formula  space group  case  method  remark  result
Al2Ge4O11  P-1  -  r2SCAN+D3(BJ)  -  first-shell O bond distance (max.) 1.941 angstrom
MgCdGa₂Al₂O₈  No. 44  uniaxial strain ε = +2% along [100]  DFT (r2SCAN)  -  first-shell O bond distance (max.) 2.102 angstrom; average transverse strain -0.589 %
BaCaTi₂O₆  No. 44  -1% equibiaxial strain in (001)  DFT (PBEsol)  -  first-shell O bond distance (max.) 1.952 angstrom; strain perpendicular to the (001) plane 0.752 %
TiMoN₂O₂  No. 12  -1% equibiaxial strain in (010)  DFT (PBEsol)  -  first-shell O bond distance (max.) 1.908 angstrom; strain perpendicular to the (010) plane 0.638 %
ScTaO₄  No. 36  -0.8% equibiaxial strain in (100)  DFT (PBE)  -  first-shell O bond distance (max.) 2.211 angstrom; strain perpendicular to the (100) plane 0.507 %
ordered Sn₀.₂₅Si₀.₇₅O₂  No. 71  -  DFT (PBE)  -  first-shell O bond distance (max.) 2.008 angstrom
CaIrO₃  No. 63  under an applied pressure of 4 GPa  DFT (PBE)  -  first-shell O bond distance (max.) 2.051 angstrom; volume strain εV -2.399 %
CdSnSiGeO₇  No. 1  -2% equibiaxial strain in (001)  DFT (PBE)  -  first-shell O bond distance (max.) 1.780 angstrom; strain perpendicular to the (001) plane 2.279 %
SiO₂  No. 63  +1% equibiaxial strain in (100)  DFT (r2SCAN)  -  first-shell O bond distance (max.) 1.614 angstrom; strain perpendicular to the (100) plane -3.658 %
In₂GeSiO₇  No. 8  -2% equibiaxial strain in (010)  DFT (PBEsol)  -  first-shell O bond distance (max.) 1.767 angstrom; strain perpendicular to the (010) plane 2.337 %
YLuSi₂O₇  No. 5  under an applied pressure of 3 GPa  DFT (PBEsol)  -  first-shell O bond distance (max.) 1.636 angstrom; volume strain εV -2.011 %
WTiO4  Pmn21  -  DFT (r2SCAN)  -  first-shell O bond distance (max.) 2.073 angstrom
GeSi₂O₆  No. 5  +3% equibiaxial strain in (001)  DFT (PBEsol)  doubtful  first-shell O bond distance (max.) 1.760 angstrom
NbVO4  Cmmm  +2.25% biaxial strain in the (001) plane  DFT (PBEsol)  not the ground state  first-shell O bond distance (max.) 2.030 angstrom; strain perpendicular to the (001) plane -2.451 %
Zn₂AgBiO₄  No. 26  -  DFT (PBEsol)  -  first-shell O bond distance (max.) 2.159 angstrom
BaSnZr₂O₆  No. 25  -0.5% equibiaxial strain in (001)  DFT (r2SCAN)  -  first-shell O bond distance (max.) 2.370 angstrom
Pb2MoO5  C2/m  +3% uniaxial strain along [100]  DFT (PBEsol)  -  first-shell O bond distance (max.) 2.304 angstrom; average transverse strain -0.837 %
ordered Sn₀.₅Si₀.₅O₂  No. 31  +0.5% equibiaxial strain in (001)  DFT (PBE)  -  first-shell O bond distance (max.) 2.119 angstrom; strain perpendicular to the (001) plane -0.529 %
ordered Ta₀.₅Nb₀.₅O₂  No. 65  under an applied pressure of 6 GPa  DFT (PBEsol)  -  first-shell O bond distance (max.) 2.055 angstrom; volume strain εV -2.167 %
AuO2  Cmcm  +0.8% uniaxial strain along [100]  PBE+D3(BJ)  -  first-shell O bond distance (max.) 1.992 angstrom; average transverse strain -0.470 %
Ta2O5  Pmm2  +2% biaxial strain in the (001) plane  DFT (PBE)  -  first-shell O bond distance (max.) 2.131 angstrom; strain perpendicular to the (001) plane -1.083 %
Tl₆AsSbO₆  No. 8  under an applied pressure of 1 GPa  DFT (PBE)  -  first-shell O bond distance (max.) 1.993 angstrom; volume strain εV -4.479 %
ordered Ge₀.₂₅Si₀.₇₅O₂  No. 150  +2% equibiaxial strain in (0001)  DFT (PBEsol)  doubtful  first-shell O bond distance (max.) 1.757 angstrom
WMoO6  Cmm2  +1% uniaxial strain along [100]  DFT (PBE)  -  first-shell O bond distance (max.) 1.806 angstrom; average transverse strain -0.367 %
ferroelectric orthorhombic ZrO₂  -  -  DFT (PBEsol)  -  first-shell O bond distance (max.) 2.249 angstrom
TiRuO₄  No. 65  +1.5% equibiaxial strain in (100)  DFT (PBE)  -  first-shell O bond distance (max.) 2.050 angstrom; strain perpendicular to the (100) plane -0.496 %
W₂MoO₉  No. 65  uniaxial strain ε = -1.5% along [010]  DFT (PBE)  -  first-shell O bond distance (max.) 1.926 angstrom; average transverse strain 0.206 %
SnPbZrTiO6  Imm2  -  DFT (r2SCAN)  -  first-shell O bond distance (max.) 2.096 angstrom
NaH₂OCl  No. 63  under an applied pressure of 3 GPa  DFT (PBEsol)  -  first-shell O bond distance (max.) 0.995 angstrom; volume strain εV -9.937 %
ordered Hf₀.₅Ti₀.₅O₂  No. 8  uniaxial strain ε = -2% along [010]  DFT (PBE)  -  first-shell O bond distance (max.) 2.355 angstrom; average transverse strain 0.563 %
Hf₃SiO₈  No. 12  +1% equibiaxial strain in (010)  DFT (PBE)  -  first-shell O bond distance (max.) 2.108 angstrom; strain perpendicular to the (010) plane -0.569 %
HfVTi₂O₈  No. 65  uniaxial strain ε = -0.8% along [100]  DFT (PBEsol)  -  first-shell O bond distance (max.) 2.060 angstrom; average transverse strain 0.119 %